Calculated properties

## slab model of the orthorhombic Pca21 Hf₀.₅Zr₀.₅O₂ (100) surface (free-standing, 5 cation layers), P ∥ c, alternating Hf/Zr planes, unpassivated
one-shot HSE06 on r2SCAN+rVV10 orbitals and geometries results
remark: not checked against measurements; the k-mesh can miss a band edge
electron affinity from the bulk CBM at the positive polar surface: 2.86 eV
bulk-based EA of the negatively polarized surface: 2.99 eV

## substrate-free HfO₂ film 8 cation layers thick, cut parallel to the (1̄01) plane of the monoclinic P21/c crystal, after adsorption of 3 HCl per 35 Å² on each of the two surfaces
r2SCAN+rVV10 results
remark: not checked against measurements; some molecules are loosely bound and turn easily; sensitive to the arrangement of H; the k-mesh can miss a band edge
EA (bulk band edge, mean of both faces): 3.44 eV

## slab model of the orthorhombic Pca21 ZrO₂ (010) surface (free-standing, 6 cation layers), polar c axis, 1 O adsorbed as peroxide per 27 Å² cell on each surface
one-shot HSE06 on r2SCAN+rVV10 orbitals and geometries results
remark: not checked against measurements; the k-mesh can miss a band edge
EA (bulk band edge, mean of both faces): 2.82 eV